Simulation summary

GGA-PBEsol predicts that monoclinic MnSi2V (P21, No. 4) (-1.2% [010] uniaxial strain) has a distance from Si to its farthest first-shell neighbor of 2.914 Å and a mean transverse strain ε_trans of 0.313 %.
DFT-LDA gives Si2GeSn (Pmm2) (+2% biaxial strain in the (001) plane) a distance from Si to its farthest first-shell neighbor of 2.559 Å and a (001) out-of-plane strain of -1.768 %.
GGA-PBEsol gives monoclinic C3GeSi3Sn (Cm, No. 8) (+1% [100] uniaxial strain) a distance from Si to its farthest first-shell neighbor of 2.003 Å and a mean transverse strain ε_trans of -0.207 %.
GGA-PBEsol gives Ti3ZrSi4 (Pmmm) (-0.8% biaxial strain in the (010) plane) a distance from Si to its farthest first-shell neighbor of 2.921 Å and a (010) out-of-plane strain of 1.156 %.
r2SCAN meta-GGA predicts that monoclinic Hf2IrSi8Ti5 (Pm, No. 6) (+3.6% (010) biaxial strain) has a distance from Si to its farthest first-shell neighbor of 3.124 Å and a (010) out-of-plane strain of -2.832 %.
GGA-PBE predicts that HfTa2Si6 (C222) has a distance from Si to its farthest first-shell neighbor of 3.386 Å.
GGA-PBE predicts that monoclinic GeSi2 (Cm, No. 8) (at 4 GPa) has a distance from Si to its farthest first-shell neighbor of 2.401 Å and a volume strain εV of -4.441 %.
GGA-PBEsol predicts that SiSe2 (C2) (-2% biaxial strain in the (001) plane) has a distance from Si to its farthest first-shell neighbor of 2.316 Å and a (001) out-of-plane strain of 0.879 %.